Simulation summary

With DFT-r2SCAN, we obtain for LiIrGe in #62 a volumetric mass density of 9.53 g/cm³, an E_coh of 4.68 eV atom⁻¹ and a DOS at the Fermi level of 0.31 per eV per atom. With r2SCAN+rVV10, we obtain for RuOF₃ in #71 a volumetric mass density of 5.03 g/cm³, an E_coh of 4.08 eV atom⁻¹ and a DOS at the Fermi level of 0.07 per eV per atom.